Ni₇Ag (space group Fm3̄m), on the lattice of Cu7Ag; r2SCAN meta-GGA; average nearest-neighbour interatomic distance: 2.587 Å; mean distance d_avg of the 12 nearest atoms from the Ni site: 2.587 Å
AgGaP₂Se₆ (space group P3̄1c), +1% biaxial strain in the (0001) plane, other dimensions held; HSE06+D3; average nearest-neighbour interatomic distance: 2.308 Å; d_min(Se–first shell): 2.196 Å; distance from Se to its farthest first-shell neighbor: 2.196 Å
U₃O₈ (space group P3̄1m), +1.8% shear strain between [1-100] and [11-20]; DFT (PBEsol); average nearest-neighbour interatomic distance: 2.116 Å; d_min(O–first shell): 2.065 Å; distance from O to its farthest first-shell neighbor: 2.665 Å
La₂TaNbO₈ (space group P1̄), on the lattice of Lu2TaNbO8; r2SCAN meta-GGA; average nearest-neighbour interatomic distance: 1.949 Å; mean distance d_avg of the 8 nearest atoms from the La site: 2.365 Å
TaRu₂P₂ (space group P3̄m1), on the lattice of TaNi2P2; r2SCAN meta-GGA; average nearest-neighbour interatomic distance: 2.265 Å; mean distance d_avg of the 4 nearest atoms from the Ru site: 2.236 Å
NiWO₄ (space group P2/c), spins up-down-up-down; DFT (PBEsol); average nearest-neighbour interatomic distance: 1.878 Å
CoNi₃Al₂ (space group Pmmm), spins 120° spiral; DFT (PBEsol); average nearest-neighbour interatomic distance: 2.463 Å
Ru2Co2Ag (space group I4mm), on the lattice of Ru2Co2Cu; DFT (PBEsol); average nearest-neighbour interatomic distance: 2.447 Å; mean distance d_avg of the 12 nearest atoms from the Ag site: 2.639 Å
SrNa2S2 (space group I4/mmm), on the lattice of SrAg2S2; DFT (PBEsol); average nearest-neighbour interatomic distance: 2.747 Å; mean distance d_avg of the 8 nearest atoms from the Na site: 2.705 Å
CuNiO₂ (space group I4₁22), +3% biaxial strain in the (100) plane, other dimensions held; r2SCAN meta-GGA; average nearest-neighbour interatomic distance: 1.924 Å; d_min(O–first shell): 1.908 Å; distance from O to its farthest first-shell neighbor: 1.974 Å
Cu₂ZnSi₂ (space group C2/m), +2% biaxial strain in the (001) plane, other dimensions held; r2SCAN meta-GGA; average nearest-neighbour interatomic distance: 2.428 Å; d_min(Cu–first shell): 2.400 Å; distance from Cu to its farthest first-shell neighbor: 2.714 Å
CrIr₂Ni₉ (space group P4/mmm), on the lattice of CrFe2Ni9; r2SCAN meta-GGA; average nearest-neighbour interatomic distance: 2.479 Å; mean distance d_avg of the 12 nearest atoms from the Ir site: 2.500 Å
V₂Rh₂In (space group I4/mmm), on the lattice of Ta2Rh2In; r2SCAN meta-GGA; average nearest-neighbour interatomic distance: 2.695 Å; mean distance d_avg of the 14 nearest atoms from the V site: 2.878 Å
La₃RuGa (space group Fmmm), +3% shear strain between [001] and [100]; r2SCAN meta-GGA; average nearest-neighbour interatomic distance: 2.892 Å; d_min(Ru–first shell): 2.969 Å; distance from Ru to its farthest first-shell neighbor: 3.378 Å
UCo₂Ni₂Sn (space group Imm2), +3.6% biaxial strain in the (100) plane, other dimensions held; DFT (PBEsol) (remark: doubtful); average nearest-neighbour interatomic distance: 2.572 Å; d_min(Sn–first shell): 2.855 Å; distance from Sn to its farthest first-shell neighbor: 3.069 Å
NbIr2 (space group Cmcm), on the lattice of CrIr2; r2SCAN meta-GGA; average nearest-neighbour interatomic distance: 2.614 Å; mean distance d_avg of the 12 nearest atoms from the Nb site: 2.659 Å
Lu2CuO4 (space group I4/mmm), on the lattice of Gd2CuO4; DFT (PBEsol); average nearest-neighbour interatomic distance: 2.104 Å; mean distance d_avg of the 4 nearest atoms from the Lu site: 2.235 Å
YAlGeO₅ (space group Pbam), +4.5% biaxial strain in the (010) plane, other dimensions held; r2SCAN meta-GGA; average nearest-neighbour interatomic distance: 1.929 Å; d_min(Y–first shell): 2.275 Å; distance from Y to its farthest first-shell neighbor: 2.675 Å
In₂Al₅Sb₆As (space group R3m), -4.5% biaxial strain in the (0001) plane, other dimensions held; HSE06 hybrid DFT; average nearest-neighbour interatomic distance: 2.589 Å; d_min(As–first shell): 2.513 Å; distance from As to its farthest first-shell neighbor: 2.594 Å
Pd₃In₂ (space group Fddd), on the lattice of Au3In2; r2SCAN meta-GGA; average nearest-neighbour interatomic distance: 2.757 Å; mean distance d_avg of the 8 nearest atoms from the Pd site: 2.876 Å
TiCrIrZn (space group F4̄3m), spins up-up-down-down; DFT (PBEsol); average nearest-neighbour interatomic distance: 2.616 Å
Pd₆SiC₂ (space group P6̄), on the lattice of Ti6SiC2; r2SCAN meta-GGA; average nearest-neighbour interatomic distance: 2.256 Å; mean distance d_avg of the 2 nearest atoms from the Pd site: 2.243 Å
Ti₂HfMoC₄ (space group C2/m), +1.5% biaxial strain in the (001) plane, other dimensions held; r2SCAN meta-GGA; average nearest-neighbour interatomic distance: 2.187 Å; d_min(Mo–first shell): 2.201 Å; distance from Mo to its farthest first-shell neighbor: 2.236 Å
CdSnO3 (space group R-3), on the lattice of MgSnO3; DFT (PBEsol); average nearest-neighbour interatomic distance: 2.012 Å; mean distance d_avg of the 6 nearest atoms from the Cd site: 2.223 Å
BaSrInSbO6 (space group F-43m), on the lattice of BaSrNiSbO6; r2SCAN meta-GGA; average nearest-neighbour interatomic distance: 2.109 Å; mean distance d_avg of the 6 nearest atoms from the In site: 2.046 Å
LiO3 (space group Imm2), +1.2% shear strain between [010] and [100]; r2SCAN meta-GGA; average nearest-neighbour interatomic distance: 1.535 Å; d_min(Li–first shell): 2.086 Å; distance from Li to its farthest first-shell neighbor: 2.222 Å
HfPd₂Se₆ (space group C2/m), +2% biaxial strain in the (010) plane, other dimensions held; r²SCAN+rVV10; average nearest-neighbour interatomic distance: 2.539 Å; d_min(Pd–first shell): 2.489 Å; distance from Pd to its farthest first-shell neighbor: 2.579 Å
Sr2ZrTaO6 (space group Fm-3m), on the lattice of Ba2ZrTaO6; r2SCAN meta-GGA; average nearest-neighbour interatomic distance: 2.217 Å; mean distance d_avg of the 12 nearest atoms from the Sr site: 2.934 Å
NbCu8 (space group I4/mmm), on the lattice of NbRh8; r2SCAN meta-GGA; average nearest-neighbour interatomic distance: 2.681 Å; mean distance d_avg of the 12 nearest atoms from the Cu site: 2.712 Å
NiV₂Ge₂ (space group C2/m), on the lattice of NiTi2Ge2; r2SCAN meta-GGA; average nearest-neighbour interatomic distance: 2.420 Å; average distance from the V site to its first coordination shell: 2.779 Å
Ba₅SrTi₄O₁₄ (space group Amm2), +1% uniaxial strain along [001], other dimensions held; r2SCAN meta-GGA; average nearest-neighbour interatomic distance: 2.172 Å; d_min(Sr–first shell): 2.638 Å; distance from Sr to its farthest first-shell neighbor: 2.865 Å
Nb₃B₄ (space group Immm), +3.6% uniaxial strain along [100], other dimensions held; r2SCAN meta-GGA; average nearest-neighbour interatomic distance: 2.090 Å; d_min(B–first shell): 1.801 Å; distance from B to its farthest first-shell neighbor: 1.897 Å